crystal  case  method  remark  result
amorphous oxide of In and Zn in the atomic ratio 1:1  O atom (bonded to 1 In and 3 Zn at 1.92 to 2.27 Å), defect-free, quenched sample 6  r²SCAN with semicore states  such values missed their lab check; a learned potential made the glass  ¹⁷O quadrupole coupling constant (C_Q) -3.01 MHz
surface step Al(C$_{2}$H$_{5}$)Br$_{2}$* → AlBr$_{2}$* + C$_{2}$H$_{5}$* on Al-terminated ZrAl$_{3}$(110) with the D0₂₃ structure  -  RPBE//rev-vdW-DF2  the saddle is mainly another motion than the bond's breaking  forward activation barrier from the adsorbed reactant 0.38 eV; transition-state energy relative to the gas-phase reactant -0.71 eV